DFT results

According to r2SCAN+rVV10, BiCuTe2 [P3m1] (temperature: 300) has a c-axis lattice thermal conductivity at 300 K from the Boltzmann transport equation with r2SCAN of 1.22 W/(m·K). According to DFT (r2SCAN), CaPbTe2 [R-3m] (temperature: 300) has a c-axis lattice thermal conductivity at 300 K from the Boltzmann transport equation with r2SCAN of 1.41 W/(m·K). At the DFT (r2SCAN) level, InAsTe3 [P21/c] (temperature: 300) shows a c-axis lattice thermal conductivity at 300 K from the Boltzmann transport equation with r2SCAN of 0.46 W/(m·K). According to r2SCAN+rVV10, tetragonal ZrOS (temperature: 300) has a c-axis lattice thermal conductivity at 300 K from the Boltzmann transport equation with r2SCAN of 11.83 W/(m·K). According to DFT (r2SCAN), BaMg2O3 [Cmc21] (temperature: 300) has a c-axis lattice thermal conductivity at 300 K from the Boltzmann transport equation with r2SCAN of 6.34 W/(m·K). At the DFT (r2SCAN) level, CdZn3Te4 [I-42m] (temperature: 300) shows a c-axis lattice thermal conductivity at 300 K from the Boltzmann transport equation with r2SCAN of 7.39 W/(m·K). At the r2SCAN+rVV10 level, CdInSbTe [Pmn21] (temperature: 300) shows a c-axis lattice thermal conductivity at 300 K from the Boltzmann transport equation with r2SCAN of 4.83 W/(m·K). According to DFT (r2SCAN), YInS3 [Pnma] (temperature: 300) has a c-axis lattice thermal conductivity at 300 K from the Boltzmann transport equation with r2SCAN of 1.15 W/(m·K). According to DFT (r2SCAN), ordered Mg0.2Zn0.8S [I-4] (temperature: 300, grain: 20) has a c-axis lattice thermal conductivity at 300 K from the Boltzmann transport equation with r2SCAN of 19.72 W/(m·K). According to DFT (r2SCAN), PbY2Te4 [Pnma] (temperature: 300) has a c-axis lattice thermal conductivity at 300 K from the Boltzmann transport equation with r2SCAN of 0.58 W/(m·K) and a lattice thermal conductivity enhancement on isotopic purification at 300 K (r2SCAN) of 0.32 %. At the DFT (r2SCAN) level, Sc2OSe2 [Pnma] (temperature: 300) shows a c-axis lattice thermal conductivity at 300 K from the Boltzmann transport equation with r2SCAN of 2.66 W/(m·K). According to r2SCAN+rVV10, Cu2ZnGeTe2S2 [P1] (temperature: 300) has a c-axis lattice thermal conductivity at 300 K from the Boltzmann transport equation with r2SCAN of 6.69 W/(m·K). At the r2SCAN+rVV10 level, CuMg2InSe4 [I-42m] (temperature: 300) shows a c-axis lattice thermal conductivity at 300 K from the Boltzmann transport equation with r2SCAN of 5.74 W/(m·K). At the r2SCAN+rVV10 level, Rb2InGe4As7 [P21/m] (temperature: 300) shows a c-axis lattice thermal conductivity at 300 K from the Boltzmann transport equation with r2SCAN of 0.41 W/(m·K). According to DFT (r2SCAN), ScGaO3 [C2/m] (temperature: 300) has a c-axis lattice thermal conductivity at 300 K from the Boltzmann transport equation with r2SCAN of 18.29 W/(m·K) and a lattice thermal conductivity enhancement on isotopic purification at 300 K (r2SCAN) of 1.01 %. According to DFT (r2SCAN), TiSnO4 [P-421m] (temperature: 300) has a c-axis lattice thermal conductivity at 300 K from the Boltzmann transport equation with r2SCAN of 7.32 W/(m·K). At the DFT (r2SCAN) level, SrZn2O3 [Cmc21] (temperature: 300) shows a c-axis lattice thermal conductivity at 300 K from the Boltzmann transport equation with r2SCAN of 5.44 W/(m·K) and a lattice thermal conductivity enhancement on isotopic purification at 300 K (r2SCAN) of 1.2 %. At the r2SCAN+rVV10 level, ordered ZnSe0.75S0.25 [P-43m] (temperature: 300) shows a c-axis lattice thermal conductivity at 300 K from the Boltzmann transport equation with r2SCAN of 17.80 W/(m·K). According to r2SCAN+rVV10, Zn3BeTe4 [I-42m] (temperature: 300) has a c-axis lattice thermal conductivity at 300 K from the Boltzmann transport equation with r2SCAN of 15.17 W/(m·K). According to DFT (r2SCAN), ordered Mg0.125Zn0.875O [P3m1] (temperature: 300) has a c-axis lattice thermal conductivity at 300 K from the Boltzmann transport equation with r2SCAN of 32.14 W/(m·K). At the DFT (r2SCAN) level, ordered Mg0.8Cd0.2Se [Cmc21] (temperature: 300) shows a c-axis lattice thermal conductivity at 300 K from the Boltzmann transport equation with r2SCAN of 7.82 W/(m·K) and a lattice thermal conductivity enhancement on isotopic purification at 300 K (r2SCAN) of 3.97 %. At the DFT (r2SCAN) level, ordered In0.5Ga1.5O3 [R3] (temperature: 300) shows a c-axis lattice thermal conductivity at 300 K from the Boltzmann transport equation with r2SCAN of 9.64 W/(m·K). According to r2SCAN+rVV10, CaSn4Te5 [R-3m] (temperature: 300) has a c-axis lattice thermal conductivity at 300 K from the Boltzmann transport equation with r2SCAN of 0.94 W/(m·K). At the DFT (r2SCAN) level, kesterite Cu2ZnSiTe4 (temperature: 300) shows a c-axis lattice thermal conductivity at 300 K from the Boltzmann transport equation with r2SCAN of 7.78 W/(m·K).